According to DFT-r2SCAN, Zr4Ti5N10 in P-1, no. 2 has a ρ of 5.89 g cm⁻³, an energy above the convex hull of competing phases of 33 meV atom⁻¹, an atomization energy per atom of 6.81 eV/atom and a density of states at the Fermi level of 0.27 per eV per atom.
According to DFT-r2SCAN, BaLa3GeN2 in Cmcm, no. 63 has a ρ of 6.12 g cm⁻³, an energy above the convex hull of competing phases of 111 meV atom⁻¹, an atomization energy per atom of 4.97 eV/atom and a density of states at the Fermi level of 0.33 per eV per atom.
At the r2SCAN0 level, Sr7EuMg8O16 in Pm shows a ρ of 4.85 g cm⁻³ and an energy above the convex hull of competing phases of 93 meV atom⁻¹.
At the DFT-r2SCAN level, BaNb4O3N2 in I4/mmm, no. 139 shows a ρ of 7.01 g cm⁻³, an atomization energy per atom of 6.52 eV/atom and a density of states at the Fermi level of 0.321 per eV per atom.
According to vdW-DF-cx, Ti2Bi2N in R-3m, no. 166 has a ρ of 9.13 g cm⁻³, an energy above the convex hull of competing phases of 54 meV atom⁻¹ and a density of states at the Fermi level of 0.51 per eV per atom.
According to DFT-r2SCAN, Lu6PtGe2Si8 in Pmm2 has a ρ of 8.46 g cm⁻³, an energy above the convex hull of competing phases of 32 meV atom⁻¹, an atomization energy per atom of 5.24 eV/atom and a density of states at the Fermi level of 0.36 per eV per atom.
According to DFT-r2SCAN, TiNbO4 in Aem2, no. 39 has a ρ of 4.55 g cm⁻³, an energy above the convex hull of competing phases of 132 meV atom⁻¹, an atomization energy per atom of 6.66 eV/atom and a density of states at the Fermi level of 0.30 per eV per atom.
At the r2SCAN+U level, CrVO3 in R-3, no. 148 shows a ρ of 5.05 g cm⁻³ and an energy above the convex hull of competing phases of 1 meV atom⁻¹.
When Pd2B (Pnnm) is measured, the density is 9.93 g/cm³ (anti-CaCl2 type, calculated from lattice constants, X-ray). At the DFT-r2SCAN level, Pd2B in Pnnm, no. 58 shows a ρ of 9.75 g cm⁻³, an atomization energy per atom of 5.07 eV/atom and a density of states at the Fermi level of 0.265 per eV per atom.
When Co2B (I4/mcm) is measured, the density is 8100 kg/m³, or 8.1 g/cm³. At the DFT-r2SCAN level, Co2B in P6222 shows a ρ of 8.29 g cm⁻³, an energy above the convex hull of competing phases of 9 meV atom⁻¹, an atomization energy per atom of 5.40 eV/atom and a density of states at the Fermi level of 0.71 per eV per atom.
According to DFT-r2SCAN, Pt3CuAg2 in R-3m has a ρ of 15.70 g cm⁻³, an energy above the convex hull of competing phases of 7 meV atom⁻¹, an atomization energy per atom of 4.55 eV/atom and a density of states at the Fermi level of 0.39 per eV per atom.
According to DFT-r2SCAN, RbMgSb in Cmcm, no. 63 has a ρ of 3.67 g cm⁻³, an energy above the convex hull of competing phases of 45 meV atom⁻¹ and an atomization energy per atom of 2.36 eV/atom.